| Crystal | Space group | Functional | Remark | Highest-frequency Γ mode without LO–TO splitting [cm-1] |
|---|---|---|---|---|
| monoclinic SrPt₄As₆ | #15 | r²SCAN | without LO-TO splitting | 283 |
| huntite-type ErFe₃(BO₃)₄ | #155 | r2SCAN+U | without LO-TO splitting | 1290 |
| orthorhombic SrV₃O₇ | #59 | r2SCAN+U | has imaginary modes; without LO-TO splitting | 1018 |
| hexagonal MgAs₂O₆ | #193 | r²SCAN | without LO-TO splitting | 799 |
| tetragonal Sr₂ZnN₂ | #139 | r²SCAN | without LO-TO splitting | 670 |
| Ca3TeS2 | P-3m1 | r2SCAN+rVV10 | without LO-TO splitting | 298 |
| triclinic NdCuW₂O₈ | #2 | r²SCAN | has imaginary modes; without LO-TO splitting | 913 |
| tetragonal Li₂BaBe₄O₆ | #130 | r²SCAN | without LO-TO splitting | 961 |
| orthorhombic Cr₂NiB₂ | #71 | r²SCAN | without LO-TO splitting | 866 |
| Ag₂ZnAlF₇ weberite | - | r²SCAN | has imaginary modes; without LO-TO splitting | 621 |
| tetragonal Sn₂MoO₆ | #136 | r2SCAN+U | has imaginary modes; without LO-TO splitting | 764 |
| BaNiO3-type BaZrSe₃ | - | r2SCAN+rVV10 | has imaginary modes; without LO-TO splitting | 305 |